GaNbS₂ (space group P6̄m2)
functional: DFT (r2SCAN)
mean imaginary dielectric constant ε₂ due to interband transitions at wavelengths of 800 to 2500 nm: 6.7

Ti₅Fe₄Cu (space group P4/mmm)
functional: DFT (r2SCAN)
mean imaginary dielectric constant ε₂ due to interband transitions at wavelengths of 800 to 2500 nm: 31

IrPdGe₂ (space group P2₁/m)
functional: DFT (r2SCAN)
mean imaginary dielectric constant ε₂ due to interband transitions at wavelengths of 800 to 2500 nm: 27

rock-salt TmS
functional: DFT (r2SCAN)
mean imaginary dielectric constant ε₂ due to interband transitions at wavelengths of 800 to 2500 nm: 2.2

NdPdCd₂ (space group Cmcm)
functional: DFT (r2SCAN)
mean imaginary dielectric constant ε₂ due to interband transitions at wavelengths of 800 to 2500 nm: 33

ZrTaNi2 (space group Amm2)
functional: DFT (r2SCAN)
mean imaginary dielectric constant ε₂ due to interband transitions at wavelengths of 800 to 2500 nm: 43

Nb₁₄S₅ (space group Pnma)
functional: DFT (r2SCAN)
mean imaginary dielectric constant ε₂ due to interband transitions at wavelengths of 800 to 2500 nm: 61

Hf₃Nb₃Sn₂ (space group R32)
functional: DFT (r2SCAN)
mean imaginary dielectric constant ε₂ due to interband transitions at wavelengths of 800 to 2500 nm: 38

BaMg₄Au₄ (space group P4₂/nmc)
functional: DFT (r2SCAN)
mean imaginary dielectric constant ε₂ due to interband transitions at wavelengths of 800 to 2500 nm: 45

YHfRh (space group Imma)
functional: DFT (r2SCAN)
mean imaginary dielectric constant ε₂ due to interband transitions at wavelengths of 800 to 2500 nm: 33

Ca₂Ir₂Ga (space group C2/c)
functional: DFT (r2SCAN)
mean imaginary dielectric constant ε₂ due to interband transitions at wavelengths of 800 to 2500 nm: 23

HfTi₄Os (space group C2/m)
functional: DFT (r2SCAN)
mean imaginary dielectric constant ε₂ due to interband transitions at wavelengths of 800 to 2500 nm: 38

Y₃Zn₄Ge₄ (space group Immm)
functional: DFT (r2SCAN)
mean imaginary dielectric constant ε₂ due to interband transitions at wavelengths of 800 to 2500 nm: 20

ScRh₂P₂ (space group I4/mmm)
functional: DFT (r2SCAN)
mean imaginary dielectric constant ε₂ due to interband transitions at wavelengths of 800 to 2500 nm: 29

Zr6AgBi (space group Fmmm)
functional: DFT (r2SCAN)
mean imaginary dielectric constant ε₂ due to interband transitions at wavelengths of 800 to 2500 nm: 39

Zr2V4Si3C3 (space group C2/c)
functional: DFT (r2SCAN)
mean imaginary dielectric constant ε₂ due to interband transitions at wavelengths of 800 to 2500 nm: 48

ScRh₂Cu (space group P4/mmm)
functional: DFT (r2SCAN)
mean imaginary dielectric constant ε₂ due to interband transitions at wavelengths of 800 to 2500 nm: 34

ErCuGe (space group P6₃mc)
functional: DFT (r2SCAN)
mean imaginary dielectric constant ε₂ due to interband transitions at wavelengths of 800 to 2500 nm: 11

Mg₂ZrSn (space group P4/mmm)
functional: DFT (r2SCAN)
mean imaginary dielectric constant ε₂ due to interband transitions at wavelengths of 800 to 2500 nm: 21

Pd7AuSe2 (space group I4/mmm)
functional: DFT (r2SCAN)
mean imaginary dielectric constant ε₂ due to interband transitions at wavelengths of 800 to 2500 nm: 39

Au₄Zn₃ (space group I4/mmm)
functional: DFT (r2SCAN)
mean imaginary dielectric constant ε₂ due to interband transitions at wavelengths of 800 to 2500 nm: 46

Pt₃AuZn₈ (space group I4/mmm)
functional: DFT (r2SCAN)
mean imaginary dielectric constant ε₂ due to interband transitions at wavelengths of 800 to 2500 nm: 32

Hf₂SbSe₆ (space group C2/m)
functional: r²SCAN+rVV10
mean imaginary dielectric constant ε₂ due to interband transitions at wavelengths of 800 to 2500 nm: 4.4

YPtSn₂ (space group Cmcm)
functional: DFT (r2SCAN)
mean imaginary dielectric constant ε₂ due to interband transitions at wavelengths of 800 to 2500 nm: 29

YHf₂NiCu₂Al₃ (space group Amm2)
functional: DFT (r2SCAN)
mean imaginary dielectric constant ε₂ due to interband transitions at wavelengths of 800 to 2500 nm: 34

Sc₄Ru₂RhIn (space group R3̄m)
functional: DFT (r2SCAN)
mean imaginary dielectric constant ε₂ due to interband transitions at wavelengths of 800 to 2500 nm: 44

HfPd6Ge (space group Cmmm)
functional: DFT (r2SCAN)
mean imaginary dielectric constant ε₂ due to interband transitions at wavelengths of 800 to 2500 nm: 30

Sc2Pt9Bi (space group P4/mmm)
functional: DFT (r2SCAN)
mean imaginary dielectric constant ε₂ due to interband transitions at wavelengths of 800 to 2500 nm: 39

Zr₂Cu₂Ga (space group P4/mbm)
functional: DFT (r2SCAN)
mean imaginary dielectric constant ε₂ due to interband transitions at wavelengths of 800 to 2500 nm: 40

Mg₃NiAl₃Ge₂ (space group P6̄2m)
functional: DFT (r2SCAN)
mean imaginary dielectric constant ε₂ due to interband transitions at wavelengths of 800 to 2500 nm: 18

Ni₂RuIr (space group Cm)
functional: DFT (r2SCAN)
mean imaginary dielectric constant ε₂ due to interband transitions at wavelengths of 800 to 2500 nm: 94

Zr₂Zn₁₅Al₂ (space group R3̄m)
functional: DFT (r2SCAN)
mean imaginary dielectric constant ε₂ due to interband transitions at wavelengths of 800 to 2500 nm: 37